With DFT (r2SCAN), we obtain for SrNiPt<sub>2</sub>Ga<sub>4</sub> (R-3m, #166) a DOS(E<sub>F</sub>) (with SOC) of 0.32 per eV per atom.